Formula; Space group; System; Method; Result
InAl7; R-3m, No. 166; -; PET-MAD-S 1.6 (machine-learned potential); atomic volume 17.2 Å^3/atom
SnGeO2; P4/nmm, No. 129; (001) biaxial strain, ε = -1.5%; r2SCAN+rVV10; computed minimum vertical band gap 2.203 eV